Computed values

Calculations on ordered Hf0.5Ti0.5Si (No. 26) with DFT (r2SCAN) yield an electrons per atom (filled shells, Hf 5d) of 3.4, a band centre from the Fermi level (filled shells, Hf 5d) of -2.81 eV, an electrons per atom (filled shells, Ti 3d) of 3.0, a band centre from the Fermi level (filled shells, Ti 3d) of -1.91 eV, an electrons per atom (filled shells, Si 3p) of 2.9 and a band centre from the Fermi level (filled shells, Si 3p) of -4.07 eV. Calculations on CuHP2O6 (No. 15) with r²SCAN+rVV10 yield an electrons per atom (filled shells, O 2p) of 4.7 and a band centre from the valence band top (filled shells, O 2p) of -6.07 eV. With r²SCAN+rVV10, we obtain for C5H12ClNO2 (No. 4) an electrons per atom (filled shells, C 2p) of 2.8, a band centre from the valence band top (filled shells, C 2p) of -3.88 eV, an electrons per atom (filled shells, H 1s) of 0.6, a band centre from the valence band top (filled shells, H 1s) of -4.76 eV, an electrons per atom (filled shells, O 2p) of 4.6 and a band centre from the valence band top (filled shells, O 2p) of -3.37 eV. Calculations on La2SI2 (No. 166) with r²SCAN+rVV10 yield an electrons per atom (filled shells, La 5d) of 2.1, an electrons per atom (filled shells, La 4f) of 0.2, a band centre from the Fermi level (filled shells, La 4f) of -2.71 eV, an electrons per atom (filled shells, S 3p) of 4.4, a band centre from the Fermi level (filled shells, S 3p) of -4.95 eV and an electrons per atom (filled shells, I 5p) of 5.2.